DFT results

1. diamond(100)-(2×1), with one H on each dimer atom, recoil ejection of CH from the surface, kick along the outward normal to the group CH as a whole, which has 3 C-C bonds to the surface and whose C lies 1.01 Å below the highest atom, 1.01 nm² cell at 0 K: DFT-r2SCAN (remark: Bader's method divides the host's own bonds unreliably) atoms-in-molecules (AIM) charge on the kicked C before the impulse 0.02 e, mean Bader charge ⟨q_C⟩ of its bonding partners before the recoil 0.02 e